Calculated properties

According to r²SCAN, a Si dangling bond (backed by three Si, a centre of the Pb family) with added O near the interface of SiO2 on Si0.75Ge0.25(110) strained to Si (0.8 Å into the Si0.75Ge0.25 from interface 2) (remark: one site in one model; one charge is only metastable; a lower structure may be missing; the passivant also bonds to other atoms; the defect moves or rebonds away from this site; a nearby site is lower; a lower state of another sort isn't counted; the same calculation in HSE06 missed its lab check) has a (0/-1) charge transition level above the VBM of Si0.75Ge0.25 of 1.14 eV.

At the TASK level, an O vacancy with added S near the interface of HfO2/SiO2 on Si0.75Ge0.25(001) strained to Si (0.1 Å from SiO2/Si0.75Ge0.25 interface 1 on the upper (001) face of Si0.75Ge0.25, within the amorphous SiO2) (remark: one site in one model; one charge is only metastable; the defect moves or rebonds away from this site; includes a wider rearrangement of the stack; the same calculation in HSE06 missed its lab check) shows a (+2/+1) charge transition level above the VBM of Si0.75Ge0.25 of -0.42 eV, a (+2/0) charge transition level above the VBM of Si0.75Ge0.25 of -2.03 eV and a (+1/0) charge transition level above the VBM of Si0.75Ge0.25 of -3.63 eV.

According to TASK, interstitial H near the interface of pseudomorphic Si on Si0.75Ge0.25(001) (bonded to 2 Si (charge +1) or 1 Si (charge -1), 6.8 Å into Si from interface 1) (remark: one site in one model; its depth differs with its charge; the same calculation in HSE06 missed its lab check) has a (+1/-1) charge transition level above the VBM of Si0.75Ge0.25 of 0.47 eV.